{"compound": "NbP", "space_group": "I41md", "system": "+1% biaxial strain in the (001) plane", "method": "GGA-PBE", "ε_zz (z normal to the (001) plane) [%]": -1.110}
{"compound": "GeSi11", "space_group": "P-4m2", "system": "biaxial ε_∥ = +3.6%, (001) plane", "method": "GGA-PBE", "ε_zz (z normal to the (001) plane) [%]": -2.730}
{"compound": "Ni3Co3FePt", "space_group": "P4mm", "system": "biaxial ε_∥ = -1%, (001) plane", "method": "GGA-PBE", "ε_zz (z normal to the (001) plane) [%]": 1.217}
{"compound": "LuOI", "space_group": "P4/nmm", "system": "-2% biaxial strain in the (001) plane", "method": "PBE+D3(BJ)", "ε_zz (z normal to the (001) plane) [%]": 1.359}
{"compound": "WTaC2", "space_group": "P4/mmm", "system": "biaxial ε_∥ = -0.75%, (001) plane", "method": "GGA-PBEsol", "ε_zz (z normal to the (001) plane) [%]": 0.226}
{"compound": "Cr2Tl", "space_group": "I4/mmm", "system": "+1.5% biaxial strain in the (001) plane", "method": "GGA-PBEsol", "ε_zz (z normal to the (001) plane) [%]": -2.120}
{"compound": "MnCo2Fe3", "space_group": "P4/mmm", "system": "biaxial ε_∥ = -3%, (001) plane", "method": "GGA-PBE", "ε_zz (z normal to the (001) plane) [%]": 3.926}
{"compound": "Ba2RuTaO6", "space_group": "P4/mmm", "system": "+1% biaxial strain in the (001) plane", "method": "GGA-PBE", "ε_zz (z normal to the (001) plane) [%]": -0.495}
{"compound": "FeCuBaYO5", "space_group": "P4mm", "system": "biaxial ε_∥ = -1%, (001) plane", "method": "GGA-PBE", "remark": "doubtful", "ε_zz (z normal to the (001) plane) [%]": 1.346}
{"compound": "Hf3CrC2N2", "space_group": "P4mm", "system": "+0.5% biaxial strain in the (001) plane", "method": "GGA-PBE", "ε_zz (z normal to the (001) plane) [%]": -0.181}
{"compound": "PbTiO3", "space_group": "P4mm", "system": "+2.4% biaxial strain in the (001) plane", "method": "DFT-LDA", "ε_zz (z normal to the (001) plane) [%]": -3.018}
{"compound": "TiZrPb2O6", "space_group": "P4mm", "system": "biaxial ε_∥ = +0.5%, (001) plane", "method": "DFT-LDA", "ε_zz (z normal to the (001) plane) [%]": -0.639}
{"compound": "Ag2SrSi2", "space_group": "I4/mmm", "system": "biaxial ε_∥ = +3%, (001) plane", "method": "GGA-PBEsol", "ε_zz (z normal to the (001) plane) [%]": -2.521}
{"compound": "YSc4AlN6", "space_group": "P4mm", "system": "-1% biaxial strain in the (001) plane", "method": "GGA-PBEsol", "ε_zz (z normal to the (001) plane) [%]": 0.825}
{"compound": "ordered Mg0.25Zn0.75O", "space_group": "I-42m", "system": "biaxial ε_∥ = +1.2%, (001) plane", "method": "GGA-PBEsol", "ε_zz (z normal to the (001) plane) [%]": -1.920}
{"compound": "γ-Nb4N3", "space_group": "I4/mmm", "system": "-2.4% biaxial strain in the (001) plane", "method": "GGA-PBEsol", "ε_zz (z normal to the (001) plane) [%]": 1.065}